Compound  Symmetry  System  Method  Remark  Result
Pt₃Si  C2/m  Mn_Si center, on 1 of 8 sublattice sites  GGA-PBEsol  -  density of electronic states g(E) within roughly 0.4 eV on either side of the Fermi level 0.444 states/eV per atom; DOS spin polarization near EF 6.74 %; total spin magnetic moment of the cell 4.792 Bohr magnetons; largest local magnetic moment (spin contribution) 3.846 Bohr magnetons
Mo₃Pd₁₃  Amm2  Ni_Pd center (site 1 of 7), on 1 of 26 sublattice sites  HSE  -  density of electronic states g(E) within roughly 0.4 eV on either side of the Fermi level 0.576 states/eV per atom
Hf₃ZrTa₂W₂Si₄  Pm  -  BLYP  -  density of electronic states g(E) within roughly 0.4 eV on either side of the Fermi level 0.293 states/eV per atom
VCu₅Al₂  Pmmm  -  r²SCAN  -  density of electronic states g(E) within roughly 0.4 eV on either side of the Fermi level 0.284 states/eV per atom; largest local magnetic moment (spin contribution) 1.982 Bohr magnetons
Ti₄C₂SSe  P6̄m2  As_S center, on 1 of 4 sublattice sites  LDA  -  density of electronic states g(E) within roughly 0.4 eV on either side of the Fermi level 0.318 states/eV per atom
TaBSe  R-3m  -  optB86b-vdW  -  density of electronic states g(E) within roughly 0.4 eV on either side of the Fermi level 0.201 states/eV per atom
InCrFBr₂  P4/mmm  neutral V_In center, simulation box of 30 atoms  OFR2  -  density of electronic states g(E) within roughly 0.4 eV on either side of the Fermi level 0.167 states/eV per atom; DOS spin polarization near EF 98.94 %; total spin magnetic moment of the cell 23 Bohr magnetons; largest local magnetic moment (spin contribution) 3.623 Bohr magnetons
Y₆P₅Bi  C2/m  -  r²SCAN  -  density of electronic states g(E) within roughly 0.4 eV on either side of the Fermi level 0.107 states/eV per atom
BiRu₂AlO₆  R3  neutral V_Ru center (site 2 of 2), simulation box of 40 atoms  AM05  doubtful: the smearing may have much effect on the result  density of electronic states g(E) within roughly 0.4 eV on either side of the Fermi level 0.594 states/eV per atom; DOS spin polarization near EF -16.77 %; total spin magnetic moment of the cell 6.835 Bohr magnetons; largest local magnetic moment (spin contribution) 0.815 Bohr magnetons
Nb₂MoCu  P4/mmm  Hf_Mo center, on 1 of 8 sublattice sites  r²SCAN  -  density of electronic states g(E) within roughly 0.4 eV on either side of the Fermi level 0.782 states/eV per atom
A15 V₃Pd  -  As_Pd center, As doping level: 25%  LDA  -  density of electronic states g(E) within roughly 0.4 eV on either side of the Fermi level 1.067 states/eV per atom
MgRhNiIn  F4̄3m  -  HSE  -  density of electronic states g(E) within roughly 0.4 eV on either side of the Fermi level 0.323 states/eV per atom